Simulation summary

Compound & Case & Theory & Remark & Nearest-neighbor distance of Y [angstrom] \\
\hline
excess Y atom in non-crystalline Si$_{2}$N$_{2}$O & charge +1, mean over cells' lowest sites & r2SCAN & this method missed its lab check; a learned potential made the glass; the guest binds to a flaw of the glass in some cells & 2.07 \\